{"formula": "V/Rh(110) (single adatom)", "xc": "RPBE", "remark": "the same calculation in r2SCAN+rVV10 missed its lab check on metal adatoms; the adatom is metastable, as it's lower once it enters or rearranges the surface; functionals disagree on its spin", "adatom adsorption energy, E_ads = E(slab+atom) − E(slab) − E(atom) [eV]": -5.119}